* CH4 on CH3-precovered Rh(211) (7.5 CH3/nm²), supercell area of 1.07 nm²: rev-vdW-DF2 Bader charge on the adsorbate (net) -0.01 e, adsorption-induced work function change -0.01 eV, maximum harmonic vibrational wavenumber of the adsorbate 3058 cm-1
* CH2CH2I on the methylcyclopentadienyl-modified Ir(111) slab (initial MeCp surface density 1.9 per nm²), supercell area of 1.61 nm²: rev-vdW-DF2 Bader charge on the adsorbate (net) -0.01 e, adsorption-induced work function change -0.27 eV, maximum harmonic vibrational wavenumber of the adsorbate 2997 cm-1